{"compound": "diamond-cubic Ge", "space_group": "#227", "system": "complex formed by a vacancy and substitutional antimony, at the measured lattice, charge 0, spin 1/2, about Cs symmetry, nucleus: Ge with 4 Ge at 2.45 to 2.49 Å, 5.98 Å from the atom with the most spin, mean of 2 alike", "method": "r²SCAN on HSE06 geometries", "N↑ − N↓ in the atom's Voronoi cell [electrons]": 0.020}
{"compound": "4H-SiC", "space_group": "#186", "system": "complex formed by a fluorine interstitial defect and scandium substituting for silicon, 4H polytype, charge -1, spin 1/2, on the quasi-cubic site of Si, about C1 symmetry, nucleus: C with 4 Si at 1.87 to 1.90 Å, 2.69 Å from the atom with the most spin", "method": "r²SCAN on HSE06 geometries", "remark": "this charge is never the stable one", "N↑ − N↓ in the atom's Voronoi cell [electrons]": 0.085}
{"compound": "m-HfO2", "system": "complex formed by an oxygen monovacancy and zirconium substituting for hafnium, charge +1, spin 1/2, on the O site with 3 Hf at a mean 2.08 Å, about C1 symmetry, nucleus: Hf with 7 O at 2.05 to 2.25 Å, 3.4 Å from the atom with the most spin", "method": "r²SCAN on HSE06 geometries", "N↑ − N↓ in the atom's Voronoi cell [electrons]": 0.005}
{"compound": "HfZrO4", "space_group": "#7", "system": "manganese substituting for hafnium, polar orthorhombic phase, Hf and Zr in alternate (001) planes, charge -1, spin 2, about C1 symmetry, nucleus: Zr with 7 O at 2.04 to 2.25 Å, 3.37 Å from the atom with the most spin", "method": "DD-PBE0 on HSE06 geometries", "N↑ − N↓ in the atom's Voronoi cell [electrons]": 0.003}